First-principles data

We ran GLLB-SC on PbCd2SSe2 (P-3m1) (biaxially strained by +3.6% in the (0001) plane) and found that its calculated smallest direct gap is 1.254 eV.
When Ba2ZrTe4 (I4/mmm) (-2.4% biaxial strain in the (001) plane) is calculated with PBEsol, the lattice constant a is 5.372 Å, the lattice constant c is 17.56 Å, the density is 5.742 g/cm³, the mean distance to the nearest neighbour is 2.952 Å, the shortest distance from Zr to its first shell of neighbours is 2.686 Å and the longest distance from Zr to its first shell of neighbours is 2.937 Å.
We ran LDA on TiMo (R-3m) and found that its energy of formation is 0.15 eV per atom.
We ran HSEsol on a sheet of SnSe2 and found that its calculated smallest direct gap is 1.787 eV.
We ran HSE06@PBE on LaLuAl2O6 (P-3m1) (under 5 GPa) and found that its calculated smallest direct gap is 5.879 eV.
We ran HSE06@PBE on Sr3Zr2SnO9 (P4/mmm) and found that its calculated band gap is 4.58 eV.
When Sc2LaAlO6 (R3) (on the lattice of Sc2InAlO6) is calculated with revTPSS, the calculated band gap is 4.41 eV.
We ran PBEsol on CuInSn2P4 (I-4) (uniaxially strained by +1.2% along [001]) and found that its energy relative to the unstrained cell is 0.681 meV/atom and its uniaxial stress, positive in tension is 0.850 GPa.
We ran PBE on Heusler FeCo2In (Fm-3m) (under 6 GPa) (remark: doubtful) and found that its density of states within about 0.2 eV of the Fermi level is 0.340 states/eV per atom and its spin polarisation near the Fermi level is 22.60 %.
We ran AM05 on Sr2RuSnO6 (P4/mmm) (remark: doubtful: it includes the strain energy of another functional's geometry) and found that its energy of formation is -1.90 eV per atom.
When langasite-type Ba3Ga3Si2TaO14 is calculated with PBEsol, the energy of formation is -2.73 eV per atom.
When a two-dimensional (2D) nanosheet of NiIBr (both in-plane lattice constants changed by +4%) is calculated with PBEsol+U, the largest spin moment on one atom is 1.490 μB.